First-principles data

monoclinic HfO2, ruthenium at an interstitial site / DFT (r2SCAN) / Bader charge of the Ru atom (defect charge -2): -0.40 e
rhombohedral Sb2Te3, ruthenium at an interstitial site / r2SCAN+rVV10 / Bader charge of the Ru atom (defect charge +1): 0.00 e / Bader charge of the Ru atom (defect charge -2): -0.38 e
B-Ta2O5 (space group C2/c, no. 15), ruthenium at the tantalum position / DFT (r2SCAN) / Bader charge of the Ru atom (defect charge +3): 2.52 e / Bader charge of the Ru atom (defect charge +2): 2.42 e / Bader charge of the Ru atom (defect charge +1): 2.32 e / Bader charge of the Ru atom (defect charge 0): 2.21 e / Bader charge of the Ru atom (defect charge -1): 1.97 e / Bader charge of the Ru atom (defect charge -2): 1.71 e
zircon-type HfSiO4, ruthenium at the hafnium position / DFT (r2SCAN) / Bader charge of the Ru atom (defect charge +2): 2.26 e / Bader charge of the Ru atom (defect charge +1): 2.20 e / Bader charge of the Ru atom (defect charge -1): 1.88 e / Bader charge of the Ru atom (defect charge -4): 0.25 e
As2Se3 (space group C2/m, no. 12), ruthenium at an interstitial site / r2SCAN+rVV10 (remark: this charge state isn't settled) / Bader charge of the Ru atom (defect charge -2): 0.13 e / Bader charge of the Ru atom (defect charge -4): 0.04 e
gallium aluminum nitride GaAl7N8 (space group Cm, no. 8), ruthenium at an interstitial site, ordered alloy / DFT (r2SCAN) / Bader charge of the Ru atom (defect charge +3): 0.71 e / Bader charge of the Ru atom (defect charge +2): 0.33 e / Bader charge of the Ru atom (defect charge +1): -0.13 e / Bader charge of the Ru atom (defect charge -1): -0.75 e / Bader charge of the Ru atom (defect charge -2): -1.11 e
cubic AlAs, ruthenium at an interstitial site / DFT (r2SCAN) / Bader charge of the Ru atom (defect charge +2): -0.37 e / Bader charge of the Ru atom (defect charge +1): -0.54 e / Bader charge of the Ru atom (defect charge 0): -0.71 e